Within DFT (r2SCAN), the point defect V_S^0 (site 5 of 6) in rhombohedral Hg2S6TeZn5 in R3m, No. 160 (42-atom cell) is found to have an avg. 1NN radial relaxation around the defect (+ outward, − inward) of -0.175 Å and a largest displacement of a host atom of 0.653 Å. Within DFT-PBEsol, the (11-20) face of rhombohedral C2CuNZr4 in R-3m, No. 166 (6.6 Å film) is found to have a mean density of states in a window of roughly ±0.2 eV centred on E_F of 0.503 states/eV per atom. The (010) surface of LaYPt2 in Amm2 (5.7 Å film) was studied in HISS, where its electron work function equals 3.29 eV. The (110) face of tetragonal Al5RhRu4 in P4/m, No. 83 (9.4 Å film) was studied in r2SCAN+SOC, where its mean density of states in a window of roughly ±0.2 eV centred on E_F equals 0.770 states/eV per atom. Within vdW-DF2, KPdH in Cmcm is found to have a calculated band gap of 0.86 eV. Within DFT (r2SCAN), Zr substituting for Ta in D022 TaAl3 in I4/mmm (20% Zr) is found to have a lattice parameter a of 3.854 Å, a c lattice constant of 8.602 Å, a mean distance between the dopant and its 12 nearest neighbours of 2.855 Å and a volume change per atom of 2.098 %. As substituting for Se (next to 5 Cd and 1 Mg) in MgCd2Se3 in C2/m (1 in 18) was studied in DFT (r2SCAN), where its lattice parameter a equals 13.22 Å, its unit-cell parameter b equals 3.957 Å, its c lattice constant equals 11.27 Å, its mean distance between the dopant and its 6 nearest neighbours equals 2.785 Å and its volume change per atom equals 0.053 %. The (001) face of orthorhombic BiScZr2 in Cmcm, No. 63 (8.5 Å film) was studied in DFT-PBEsol, where its electron work function equals 3.72 eV. Within DFT (r2SCAN), the (010) surface of CaAgSb in Pnma (6.8 Å film) (remark: doubtful: it includes the strain energy of another functional's geometry) is found to have a surface energy of 0.77 J/m^2. The point defect Nb_Si (site 2 of 4) in triclinic silicon dioxide (SiO2) in P1, No. 1 (5% Nb) was studied in DFT (r2SCAN) (remark: doubtful: differences from other cells or methods may come from unequal k-meshes, smearings or other settings), where its max. atomic spin moment m_s equals 0.698 μB. Within PET-MAD-S 1.6 (machine-learned potential), tetragonal As3Ba4F4PRu4 in I4mm, No. 107 is found to have a ΔE_f of -2.15 eV/atom. Within DFT (LDA), the (100) face of tetragonal AlIr2TiY in I-4m2, No. 119 (4.0 Å film) (remark: doubtful: it includes the strain energy of another functional's geometry) is found to have a surface energy of 2.08 J/m^2. monoclinic Co2Mg3Y2 in P2/m, No. 10 was studied in r2SCAN+rVV10, where its atomic volume equals 21.3 Å³/atom. Within hybrid DFT (HSE06), monoclinic Hg2ORb4 in C2/m, No. 12 (remark: doubtful: it includes the strain energy of another functional's geometry) is found to have a ΔE_f of -0.46 eV/atom. The point defect Al_Nb^0 in triclinic AlC4Nb2Ti in P-1, No. 2 (32-atom cell, from the pure elements) was studied in r2SCAN+D3(BJ)-ATM, where its formation energy equals 2.38 eV. The (110) face of tetragonal Al2CoNi2Pt in P4mm, No. 99 (4.0 Å film) was studied in PBEsol+DMFT, where its long-time d-shell moment in the paramagnet (maximum over sites) equals 0.764 μB, its maximum equal-time d-shell moment equals 1.555 μB and its mass enhancement m*/m equals 1.855. A film with its surfaces parallel to the (001) planes of Mo2Pd3 (about 10 Å thick ({100} on the underlying cubic axes), with Ag for the outermost Pd) was studied in DFT (LDA), where its mean density of states in a window of roughly ±0.2 eV centred on E_F equals 1.005 states/eV per atom. Within hybrid DFT (HSE06), the (111) surface of K2Po in Fm-3m (4.8 Å film) is found to have an IP of 3.75 eV. The point defect Ti_Zr^0 in hexagonal AlTi3Zr2 in P-62c, No. 190 (36-atom cell, from the pure elements) was studied in DFT-PBEsol, where its formation energy equals 0.13 eV. Within rVV10, monoclinic CrPS3Te in C2/m, No. 12 is found to have an isotropic shear modulus μ (Hill approximation) of 16.14 GPa, a Hill-averaged Young's modulus of 40.78 GPa, a max. atomic spin moment m_s of 2.729 μB and a Hill-averaged Poisson ratio of 0.264. The (10-11) face of hexagonal titanium diboride (12.1 Å film) was studied in MS0, where its electron work function equals 4.47 eV. As measured, TiB2 (P6/mmm) has a work function of 3.95 eV (probably effective work function, thermionic emission). tetragonal CrNi5Zn4 in P4/mmm, No. 123 was studied in hybrid DFT (HSE06) (remark: doubtful: it includes the strain energy of another functional's geometry), where its ΔE_f equals -0.01 eV/atom. Within DFT (r2SCAN), the point defect Pb_Li in tetragonal Ca2LiNTe in P4/mmm, No. 123 (1 in 6) is found to have a lattice parameter a of 4.911 Å, a c lattice constant of 4.351 Å, a mean distance between the dopant and its 2 nearest neighbours of 2.498 Å and a volume change per atom of 2.853 %. Within WC, the (0001) face of hexagonal magnesium boronitride (Mg3BN3) in P63/m, No. 176 (4.5 Å film) is found to have an IP of 4.83 eV. tetragonal Ba4Ga in I4/m, No. 87 was studied in DFT (r2SCAN), where its lattice parameter a equals 11.00 Å and its c lattice constant equals 4.216 Å. Within hybrid DFT (HSE06), an ultrathin sheet of ordered InSe0.75S0.25 (remark: doubtful) is found to have an electron affinity (EA) of 4.13 eV. La5YAs6 in C2/m was studied in PET-OMAD-S (machine-learned potential), where its incompressibility equals 74 GPa. Within HISS, Mn substituting for Mo in TiNbMo in P3m1 (1 in 9) is found to have a mean density of states in a window of roughly ±0.4 eV centred on E_F of 0.718 states/eV per atom. Within HISS, the (100) surface of Ga4NPAs2 in I-42m (13.3 Å film) is found to have an IP of 5.00 eV. An ultrathin sheet of rhombohedral indium(II) sulfide (InS) in R-3m, No. 166 (4 layers) was studied in DFT (LDA), where its electron affinity (EA) equals 5.18 eV. The point defect Nb_W^0 in orthorhombic NbRu2Ta3W2 in Pmm2, No. 25 (32-atom cell, from the pure elements) was studied in DFT-PBEsol, where its formation energy equals 0.09 eV. The (101) surface of SrCoZnP in P4/nmm (7.0 Å film) was studied in PBEsol+DMFT, where its calculated band gap equals 0.00 eV.